Simulation summary

Cd₃PBi [Cmme] | PET-OMAD-S (machine-learned potential) | lowest optical phonon at the zone centre (negative if imaginary) -55.18 cm⁻¹
InZnPS [R3m] | PET-OMAD-S (machine-learned potential) | lowest optical phonon at the zone centre (negative if imaginary) 57.31 cm⁻¹
Bi2Sb2Se3Te3 [Cm], at 3 GPa | PET-MAD-S 1.6+D3(BJ) (machine-learned potential) | lowest optical phonon at the zone centre (negative if imaginary) 35.73 cm⁻¹
lanthanum rhenium oxide (La₃ReO₈) [Cmcm] | MACE-MPA-0+D3(BJ) (machine-learned potential) | lowest optical phonon at the zone centre (negative if imaginary) -81.66 cm⁻¹